Simulation summary

Formula	System	Method	Remark	Ground-state partial charge on C from Bader analysis [e]	Final-state partial charge on C from Bader analysis, including the charge of the core hole [e]	Gain in QTAIM electron population of the adsorbate due to the core hole (exaggerates the charge transfer)	Range of initial-state C 1s core-level shifts among like atoms (max − min) [eV]
clean α-Al2O3(0001)	C atom (in C6H16NSi; bonded to 3 H and C; one of 4 alike) of reacted SiH3(NiPr2) (split into C6H16NSi (on Al and O) and H (on Al)), areal coverage of 0.73 per square nanometer	r2SCAN on r2SCAN+rVV10 geometries	other products may be lower	-0.01	-1.12	0.09	0.33